DFT results

tetragonal Mg2PbSiP4 (space group I-4) was studied in GLLB-SC, where its me* equals 0.38 m₀.
cubic KTaF6 (space group Fm-3m) was studied in r2SCAN (remark: doubtful), where its me* equals 8.00 m₀.
cubic Ta3VPt4Al4 (space group P-43m) was studied in BEEF-vdW (remark: doubtful: the gap is so narrow that the bands may be inverted), where its me* equals 0.14 m₀.
Within r2SCAN+rVV10, TlAlSSe (space group Pm) is found to have a me* of 0.30 m₀.
monoclinic ZrPtSSe3 (space group Pm) was studied in GFN1-xTB (tight binding) (remark: doubtful: it relaxed to a cell whose proportions differ from the given one's by over 8%), where its me* equals 0.56 m₀.
trigonal SnSi5C6 (space group P3m1) was studied in GFN1-xTB (tight binding), where its me* equals 0.83 m₀.
tetragonal CaInAlSe4 (space group I-4) was studied in PBEsol, where its me* equals 0.25 m₀.
orthorhombic Hg3ZnSTe3 (space group Amm2) was studied in HISS, where its me* equals 0.06 m₀.
Within r2SCAN, tetragonal Li2GaBSe4 (space group I-4) is found to have a me* of 0.45 m₀.
tetragonal Cu2GaBS4 (space group I-42m) was studied in r2SCAN (remark: doubtful), where its me* equals 0.26 m₀.
Within WC, orthorhombic NaPtPS2O2 (space group Ima2) (remark: doubtful) is found to have a me* of 1.27 m₀.
SrSnP2O8 (space group C2/m) was studied in WC, where its me* equals 0.65 m₀.